HSE06 hybrid DFT run on CaNb2O6 (space group C2/m), (010) surface, 7.6 Å film finished: calculated smallest direct gap = 5.289 eV
MACE-MPA-0 (machine-learned potential) run on Pa3P4 (space group I-43d, no. 220), neutral vacancy on the P sublattice (VP), 28-atom host supercell, Pa-rich regime finished: formation energy = 0.69 eV
r2SCAN meta-GGA run on Ga3AlP3As (space group Pmm2), neutral Al vacancy (next to 2 As and 2 P), 32-atom cell finished: calculated widest gap near the Fermi level = 1.111 eV, calculated gap between filled and empty levels = 0.000 eV
DFT-LDA run on BeHgS2 (space group Pmn2_1, no. 31), (010) slab, thickness t = 7.6 Å finished: ionization energy = 5.73 eV
r2SCAN meta-GGA run on CoSi (space group C2/m, no. 12) finished: density of states within about 0.4 eV of the Fermi level = 0.510 states/eV per atom
PBEsol+D3(BJ) run on GaAlNP (space group P3m1, no. 156), (11-20) slab, thickness t = 3.5 Å (remark: doubtful: it includes the strain energy of another functional's geometry) finished: surface energy = 0.83 J/m2
DFT-LDA run on AgZn2MnS4 (space group I-42m, no. 121), Sb-on-S substitution (SbS), sublattice concentration 1/16 finished: density of states within about 0.4 eV of the Fermi level = 0.291 states/eV per atom, spin polarisation near the Fermi level = 80.04 %, net spin moment of the cell = 15 μB, largest spin moment on one atom = 3.744 μB
DFT-LDA run on ordered In0.5Ga0.5F3 (space group R-3, no. 148) finished: calculated smallest direct gap = 4.432 eV
r²SCAN+rVV10 run on Mo4SSe2Te5 (space group Cm, no. 8), As-on-Se substitution (AsSe) (site 2 of 2), sublattice concentration 1/4 finished: substitution energy = 1.31 eV
DFT (PBEsol) run on ScZnSn (space group Pnma, no. 62), (010) slab, thickness t = 4.3 Å finished: density of states within about 0.2 eV of the Fermi level = 1.002 states/eV per atom
HSE12s run on Fr2Zn2Te3 (space group C2/m, no. 12), (010) slab, thickness t = 6.7 Å (remark: doubtful: the cell's symmetry or starting geometry may have kept it from a lower structure) finished: calculated smallest direct gap = 2.133 eV
r2SCAN meta-GGA run on Ba2SiO2S2 (space group P2_1/m, no. 11), (010) slab, thickness t = 15.1 Å finished: ionization energy = 5.64 eV
r²SCAN+SOC run on Ti3Ge (space group Pm-3n), neutral Ge vacancy, 32-atom cell finished: density of states within about 0.4 eV of the Fermi level = 1.339 states/eV per atom
HSE06 hybrid DFT run on LuMoO4 (space group C2/c), Zr substituting for Lu, 1 in 4 finished: net spin moment of the cell = 5 μB, largest spin moment on one atom = 0.987 μB
vdW-DF-C09 run on SnPtTa4Te12 (space group P-1, no. 2) finished: density of states within about 0.4 eV of the Fermi level = 0.548 states/eV per atom
r²SCAN+D3(BJ)-ATM run on Rh5Ge3 (space group Pbam), (100) surface, 8.1 Å film finished: work function = 4.52 eV